DFT results

compound; symmetry; method; remark; result
monoclinic Ga2InBaGe; C2; MACE-MPA-0 (machine-learned potential); doubtful: it relaxed to a cell whose proportions differ from the given one's by over 8%; "isotropic shear modulus μ (Hill approximation) 14.19 GPa; E_VRH 38.18 GPa; isotropic Poisson ratio (VRH) 0.346; polycrystalline longitudinal elastic wave velocity vl 3.161 km/s; vt (polycrystal) 1.535 km/s; Debye temperature ΘD from the average sound velocity 174.2 K"
Mg3Hf2ZrN6; C2/m; DFT (r2SCAN); -; "isotropic shear modulus μ (Hill approximation) 142.7 GPa; E_VRH 345.4 GPa; ΔH_mix relative to MgHfN2 (R-3m) and MgZrN2 (R-3m) 1.252 meV/atom; isotropic Poisson ratio (VRH) 0.210; polycrystalline longitudinal elastic wave velocity vl 7.222 km/s; vt (polycrystal) 4.375 km/s"
Fe4CoSb4; I4/m; SevenNet-l3i5 (machine-learned potential); -; "isotropic shear modulus μ (Hill approximation) 13.63 GPa; E_VRH 38.47 GPa; C11 91.72 GPa; C12 78.74 GPa; C13 53.85 GPa; C33 97.79 GPa"
orthorhombic Cu3PtLa4; Pmm2; MACE-MPA-0 (machine-learned potential); -; "isotropic shear modulus μ (Hill approximation) 11.13 GPa; E_VRH 30.76 GPa; maximum zone-centre phonon frequency ω_max of the modelled cell 121.3 1/cm; isotropic Poisson ratio (VRH) 0.382; polycrystalline longitudinal elastic wave velocity vl 2.748 km/s; vt (polycrystal) 1.199 km/s"